* TiSiS (P4/nmm, no. 129): DFT (PBEsol) shear modulus G 104 GPa, tensile modulus 252 GPa
* Zr3B2CS2 (P3m1, no. 156): r2SCAN meta-GGA shear modulus G 34 GPa, tensile modulus 86 GPa
* La2BeSiO2 (P6_3/mmc, no. 194): r2SCAN meta-GGA shear modulus G 61 GPa, tensile modulus 152 GPa
* CaPbBi2Mn4Al2O16 (P1, no. 1): r2SCAN+U+rVV10 shear modulus G 52 GPa, tensile modulus 136 GPa
* Cs2BiInS4 (P2/c): r2SCAN+rVV10 shear modulus G 23 GPa, tensile modulus 60 GPa
* Ta2WS6 (Cm): r2SCAN meta-GGA shear modulus G 28 GPa, tensile modulus 69 GPa
* InNbO3 (P4mm): r2SCAN+rVV10 shear modulus G 34 GPa, tensile modulus 84 GPa
* Si4B4O7N4H2 (P-1, no. 2): r2SCAN meta-GGA shear modulus G 29 GPa, tensile modulus 71 GPa
* Pt3Cu2 (P3m1): r2SCAN meta-GGA shear modulus G 76.1 GPa, tensile modulus 205 GPa
* monoclinic Sm2Ti2O7: r2SCAN meta-GGA shear modulus G 81 GPa, tensile modulus 209 GPa
* Ti39S40 (Cm, no. 8): DFT (PBEsol) shear modulus G 108 GPa, tensile modulus 262 GPa
* Ta3Nb2S2 (I4/mmm, no. 139): r2SCAN meta-GGA shear modulus G 55 GPa, tensile modulus 137 GPa
* CuTiRuO6 (Pna2_1, no. 33): r2SCAN meta-GGA shear modulus G 93 GPa, tensile modulus 240 GPa
* LaCuSb2 (P4/nmm, no. 129): r2SCAN meta-GGA shear modulus G 28 GPa, tensile modulus 74 GPa
* CoTi4(PO4)6 (R-3, no. 148): r2SCAN+U shear modulus G 58 GPa, tensile modulus 149 GPa
* Li4FeNb3O12 (R3, no. 146): r2SCAN meta-GGA shear modulus G 72 GPa, tensile modulus 182 GPa
* Ce2Ta2C3 (C2/m, no. 12): r2SCAN meta-GGA shear modulus G 124 GPa, tensile modulus 303 GPa
* beta-V2N: r2SCAN meta-GGA shear modulus G 151 GPa, tensile modulus 385 GPa
* Ba8HfIr4Ta3O24 (Pm-3m, no. 221): r2SCAN meta-GGA shear modulus G 97 GPa, tensile modulus 248 GPa
* Y12Bi3RhSe8 (C2/m, no. 12): r2SCAN meta-GGA shear modulus G 42 GPa, tensile modulus 104 GPa
* Sc6Ta3C6S2Br (P-3m1): r2SCAN meta-GGA shear modulus G 117 GPa, tensile modulus 283 GPa
* Ca3Y3ScMg22 (R3m, no. 160): r2SCAN meta-GGA shear modulus G 17 GPa, tensile modulus 43 GPa
* CoAl3O6 (R-3, no. 148): r2SCAN meta-GGA shear modulus G 161 GPa, tensile modulus 401 GPa
* Nb5SbSe3 (Cm): r2SCAN+rVV10 shear modulus G 64 GPa, tensile modulus 163 GPa
* Ta2MnSi6 (Immm): r2SCAN meta-GGA shear modulus G 153 GPa, tensile modulus 353 GPa
* Ce4Tc7Ge6 (Im-3m, no. 229): DFT (PBEsol) shear modulus G 45 GPa, tensile modulus 124 GPa
* Na3Sc8Zr3S16 (R3m, no. 160): DFT (PBEsol) shear modulus G 40 GPa, tensile modulus 99 GPa